## MgO (space group Fm-3m), F on O's site next to Ga on Mg's site, charge +1, spin 1/2, about C4v symmetry, nucleus: Mg with 1 F at 1.95 Å and 5 O at 1.99 to 2.10 Å, 4.49 Å from the atom with the most spin
HSE06 results
remark: this charge is never the stable one; the isotropic part lacks core polarization
isotropic part of the ²⁵Mg hyperfine tensor: -2.76 MHz
²⁵Mg axial hyperfine parameter b (A∥ = a + 2b): -0.21 MHz